Q: What does r2SCAN meta-GGA give for BiHg8 [I4/mmm, tetragonal]?
A: The magnetic moment per atom is 0.00 μ_B/atom.

Q: What does PET-MAD, on structures that it relaxed and DFT didn't give for an Ir3Se8(02-21) slab [R-3, rhombohedral] (remark: on the first side of (02−21), next to Ir)?
A: The activation energy for H2* dissociation (ML potential energies and geometries) is 0.17 eV, the E_TS for H2 dissociation (relaxed and evaluated with an ML potential) is -0.09 eV and the H2 dissociation final-state energy E_FS (adjacent fragments, ML potential energies and geometries) is -0.13 eV.

Task: estimate the r2SCAN meta-GGA result for La3Si2 [P4/mbm, tetragonal] (remark: the magnetic order is undecided).
Answer: maximum on-site magnetic moment 0.12 μ_B, saturation magnetisation μ_0M_s 0.06 T, magnitude of the spin polarisation P at the Fermi energy 33 % and energy of the lowest non-ferromagnetic order relative to the ferromagnetic state 4 meV per magnetic atom

Task: estimate the r2SCAN meta-GGA result for tetragonal strontium tin oxide [I4/mcm, tetragonal].
Answer: formation energy -2.48 eV per atom

Q: What does r2SCAN meta-GGA give for a hexagonal perovskite Ba5Nb4O15(0001) slab?
A: The electron affinity (semilocal DFT) is 1.90 eV and the ionization potential (semilocal DFT) is 5.20 eV.

Q: What does r2SCAN meta-GGA give for LiSi3P3 [Pmc21]?
A: The electronic dielectric permittivity ε_el (r2SCAN meta-GGA) is 9.14.

Task: estimate the r2SCAN meta-GGA result for TaW3 [Fm-3m].
Answer: calculated density 18.59 g/cm³, energy relative to the most stable decomposition products 6 meV atom⁻¹ and electronic density of states at the Fermi level N(E_F) 0.40 per eV per atom

Q: What does r2SCAN meta-GGA give for the (116) facet of lenaite (silver iron disulfide)?
A: The E_surf is 0.68 J/m².

Q: What does HSE06 hybrid DFT give for Ga2MgN4Sn [Pmn21, orthorhombic]?
A: The calculated VBM–CBM gap is 2.56 eV.

Q: What does rev-vdW-DF2 give for AsInTe3 [Cmc21, orthorhombic]?
A: The formation energy is -0.13 eV per atom.

Task: estimate the r2SCAN meta-GGA result for a CaF6Ge(01-12) slab [R-3, rhombohedral].
Answer: ionisation energy 9.75 eV

Task: estimate the HSE06 with spin-orbit coupling result for Ag2GeHgSe3Te [Cm, monoclinic].
Answer: difference between the minimum direct gap and the fundamental gap (HSE06+SOC) 0.00 eV

Q: What does r²SCAN+D4 give for BiI2Sc2 [R-3m, rhombohedral]?
A: The calculated density is 5.82 g/cm³, the energy relative to the most stable decomposition products is -9 meV atom⁻¹ and the electronic density of states at the Fermi level N(E_F) is 0.43 per eV per atom.

Task: estimate the HSE06 hybrid DFT result for double perovskite Ba2ScTaO6 [Fm-3m].
Answer: HSE06 conduction-band complexity factor 2.2, m_e* (HSE06, lightest direction) 0.68 mₑ, largest principal electron effective mass (HSE06) 0.68 mₑ, minimum vertical separation between the two lowest conduction bands near the CBM (HSE06) 0.00 eV, assured n-type complexity factor calculated with the HSE06 hybrid functional 2.2 and assured electron density-of-states effective mass (HSE06) 1.16 mₑ

Task: estimate the r2SCAN meta-GGA result for a HfIr2(001) slab [I41/amd, tetragonal].
Answer: E_surf 2.74 J/m²

Task: estimate the r2SCAN meta-GGA result for a CSeV3(130) slab [Cmcm, orthorhombic].
Answer: E_surf 1.08 J/m²